Calculated properties

Compound & Symmetry & Theory & Enthalpy of formation [eV/atom] \\
\hline
ordered CdSe$_{0.8}$Te$_{0.2}$ & I-4 & r2SCAN+D3(BJ) & -0.7 \\
Mg1 O2 Sr1 & P3$_1$21 & DFT-PBEsol & -2.7 \\
Bi1 O1 S1 & I4/mmm & r2SCAN+D3(BJ)-ATM & -0.9 \\
Ba2 Ga1 Sn6 & Fm-3m & DFT-PBEsol & -0.4 \\